DFT results

* bulk solid InF3 in R-3c, etch reaction InF3(s) + 2 HCl(g) → InFCl2(g) + 2 HF(g): r2SCAN+rVV10 energy change of the overall reaction per etched atom 2.40 eV
* clean In2O3(111) surface of the bixbyite phase, reaction In* + 3 Hdmae(g) → In vacancy holding 3 H + In(dmae)3(g) (dmae = 2-dimethylaminoethoxide) at a top In atom (originally bonded to 5 O), simulation cell with a 1.78 nm² cross-section parallel to the surface: HSE06-D3(BJ)//r2SCAN+rVV10 (remark: r2SCAN+rVV10 missed its lab check on which materials etch; the last uptake includes an O atom's return to its site) energy change of the overall reaction per etched atom -0.12 eV
* amorphous GaF3, reaction Ga* + 3 F* + 3 CH4(g) → Ga vacancy + Ga(CH3)3(g) + 3 HF(g) at a top Ga atom (originally bonded to 5 F), simulation cell with a 1.39 nm² cross-section parallel to the surface: ωB97M-V//r2SCAN+rVV10 (remark: r2SCAN+rVV10 missed its lab check on which materials etch; one site of one small amorphous model) energy change of the overall reaction per etched atom 5.79 eV
* bare (110) surface of rutile SnO2, reaction Sn* + 4 CH3COOH(g) → Sn vacancy holding 4 H + Sn(CH3COO)4(g) at a top Sn atom (originally bonded to 5 O), simulation cell with a 1.29 nm² cross-section parallel to the surface: HSE06-D3(BJ)//r2SCAN+rVV10 (remark: r2SCAN+rVV10 missed its lab check on which materials etch; sensitive to the slab's thickness) energy change of the overall reaction per etched atom -1.72 eV
* bulk solid SrF2 in Fm-3m, etch reaction SrF2(s) + pyridine(g) → SrF2(py)(g) (py = pyridine): rev-vdW-DF2//r2SCAN+rVV10 (remark: only r2SCAN+rVV10 has a lab check's verdict) energy change of the overall reaction per etched atom 3.29 eV
* fluorinated (010)-oriented beta-phase Ga2O3, fluorine areal density 11.6×10¹⁴ cm⁻², reaction Ga* + 3 F* + iPrOH(g) → Ga vacancy + GaF2(OiPr)(g) + HF(g) at a top Ga atom (originally bonded to 3 F and 2 O), simulation cell with a 1.37 nm² cross-section parallel to the surface: r2SCAN+rVV10 (remark: this method missed its lab check on which materials etch; the surface is metastable, as it has a lower form) energy change of the overall reaction per etched atom 5.09 eV
* β-ZrF4(-111) slab, reaction Zr* + 4 F* + 3 SiBr4(g) → Zr vacancy + ZrFBr3(g) + 3 SiFBr3(g) at a top Zr atom (originally bonded to 6 F), simulation cell with a 1.80 nm² cross-section parallel to the surface: rev-vdW-DF2//r2SCAN+rVV10 (remark: r2SCAN+rVV10 missed its lab check on which materials etch) energy change of the overall reaction per etched atom 1.24 eV
* YF3(010) facet, reaction Y* + 3 F* + Si(CH3)3(OCH3)(g) → Y vacancy + YF2(OCH3)(g) + SiF(CH3)3(g) at a top Y atom (originally bonded to 8 F), simulation cell with a 1.66 nm² cross-section parallel to the surface: ωB97M-V//r2SCAN+rVV10 (remark: r2SCAN+rVV10 missed its lab check on which materials etch) energy change of the overall reaction per etched atom 6.69 eV
* bulk LaF3 in P-3c1, etch reaction LaF3(s) + 2 NH3(g) → LaF3(NH3)2(g): ωB97M-V//r2SCAN+rVV10 (remark: only r2SCAN+rVV10 has a lab check's verdict) energy change of the overall reaction per etched atom 2.92 eV
* bulk solid CoCl2 in R-3m, etch reaction CoCl2(s) + NH3(g) → CoCl2(NH3)(g): r2SCAN+rVV10 energy change of the overall reaction per etched atom 1.07 eV
* LiF(100) facet, reaction Li* + F* + 2 NH3(g) → Li vacancy + LiF(NH3)2(g) at a top Li atom (originally bonded to 5 F), simulation cell with a 1.18 nm² cross-section parallel to the surface: r2SCAN+rVV10 (remark: not checked against measurements) energy change of the overall reaction per etched atom 2.52 eV
* HfF4(100), reaction Hf* + 4 F* + 2 CH3COOH(g) → Hf vacancy + HfF2(CH3COO)2(g) + 2 HF(g) at a top Hf atom (originally bonded to 6 F), 1.52 nm² cell: HSE06-D3(BJ)//r2SCAN+rVV10 (remark: r2SCAN+rVV10 missed its lab check on which materials etch) energy change of the overall reaction per etched atom 3.33 eV
* bulk MgF2 in P42/mnm, etch reaction MgF2(s) + HBr(g) → MgFBr(g) + HF(g): r2SCAN+rVV10 energy change of the overall reaction per etched atom 4.06 eV
* Cu(111) with an adatom, reaction Cu* + HCl(g) + PMe3(g) → CuCl(PMe3)(g) + 0.5 H2(g) at the added Cu atom (originally bonded to 3 Cu), 1.37 nm² cell: r2SCAN+rVV10 (remark: not checked against measurements) energy change of the overall reaction per etched atom -1.18 eV
* fluorinated (0001)-oriented alpha-phase Al2O3, fluorine areal density 15.3×10¹⁴ cm⁻², reaction Al* + 3 F* + Ga(NMe2)3(g) → Al vacancy + AlF2(NMe2)(g) + GaF(NMe2)2(g) at a top Al atom (originally bonded to 3 O and 3 F), simulation cell with a 1.37 nm² cross-section parallel to the surface: RPBE//r2SCAN+rVV10 (remark: r2SCAN+rVV10 missed its lab check on which materials etch) energy change of the overall reaction per etched atom 2.46 eV
* bulk solid ScF3 in Pm-3m, etch reaction ScF3(s) + 3 H(Me2amd)(g) → Sc(Me2amd)3(g) + 3 HF(g) (Me2amd = N,N'-dimethylacetamidinate): RPBE//r2SCAN+rVV10 (remark: only r2SCAN+rVV10 has a lab check's verdict) energy change of the overall reaction per etched atom 4.31 eV
* ZnF2(110) plus one ZnF2 unit, reaction Zn* + 2 F* + 2 HCl(g) → ZnCl2(g) + 2 HF(g) at the added Zn atom (originally bonded to 5 F), simulation cell with a 1.65 nm² cross-section parallel to the surface: HSE06-D3(BJ)//r2SCAN+rVV10 (remark: r2SCAN+rVV10 missed its lab check on which materials etch) energy change of the overall reaction per etched atom 0.70 eV
* SnF4(001) facet, reaction Sn* + 4 F* + TMEDA(g) → Sn vacancy + SnF4(TMEDA)(g) (TMEDA = tetramethylethylenediamine) at a top Sn atom (originally bonded to 6 F), simulation cell with a 1.65 nm² cross-section parallel to the surface: ωB97M-V//r2SCAN+rVV10 (remark: not checked against measurements) energy change of the overall reaction per etched atom 1.69 eV
* HfF4(100), reaction Hf* + 4 F* + 2 H(Me2amd)(g) → Hf vacancy + HfF2(Me2amd)2(g) + 2 HF(g) (Me2amd = N,N'-dimethylacetamidinate) at a top Hf atom (originally bonded to 6 F), 1.52 nm² cell: ωB97M-V//r2SCAN+rVV10 (remark: r2SCAN+rVV10 missed its lab check on which materials etch) energy change of the overall reaction per etched atom 4.21 eV
* amorphous HfO2 with 6.7 F/nm², reaction Hf* + 4 F* + 3 Sn(acac)2(g) → Hf vacancy + HfF(acac)3(g) + 3 SnF(acac)(g) at a top Hf atom (originally bonded to 5 F and 1 O), simulation cell with a 1.19 nm² cross-section parallel to the surface: r2SCAN+rVV10 (remark: this method missed its lab check on which materials etch; one patch of a glass that a learned potential made; the surface is metastable, as it has a lower form) energy change of the overall reaction per etched atom 3.32 eV
* bulk solid MnCl2 in R-3m, etch reaction MnCl2(s) + 2 CO(g) → MnCl2(CO)2(g): HSE06-D3(BJ)//r2SCAN+rVV10 (remark: only r2SCAN+rVV10 has a lab check's verdict; another spin state is close in energy) energy change of the overall reaction per etched atom 1.74 eV
* amorphous HfOF2, reaction Hf* + 4 F* + 3 SiBr4(g) → Hf vacancy + HfFBr3(g) + 3 SiFBr3(g) at a top Hf atom (originally bonded to 6 F), simulation cell with a 1.39 nm² cross-section parallel to the surface: rev-vdW-DF2//r2SCAN+rVV10 (remark: r2SCAN+rVV10 missed its lab check on which materials etch; one site of one small amorphous model) energy change of the overall reaction per etched atom 1.47 eV
* MgCl2(10-14) facet, reaction Mg* + 2 Cl* + 2 H2(g) → Mg vacancy + MgH2(g) + 2 HCl(g) at a top Mg atom (originally bonded to 5 Cl), simulation cell with a 1.56 nm² cross-section parallel to the surface: ωB97M-V//r2SCAN+rVV10 (remark: r2SCAN+rVV10 missed its lab check on which materials etch) energy change of the overall reaction per etched atom 7.08 eV
* fluorinated bixbyite Y2O3(111), with 3.1 F per nm², reaction Y* + 3 F* + 2 SiCl4(g) → Y vacancy + YFCl2(g) + 2 SiFCl3(g) at a top Y atom (originally bonded to 3 O and 3 F), 1.94 nm² cell: r2SCAN+rVV10 (remark: this method missed its lab check on which materials etch) energy change of the overall reaction per etched atom 7.69 eV